Mo2W2Cr9 (R3m); HSE; theoretical band gap 0.00 eV
Sc2Se2Te (Immm); GW (G0W0 from r2SCAN); theoretical band gap 1.56 eV
Ti2NbAl5 (100) surface (I4/mmm), 5.9-Å-thick slab; HISS; theoretical band gap 0.00 eV
HfTaSe2Te2 (P2/m), sheet, 2L; HSEsol; theoretical band gap 0.00 eV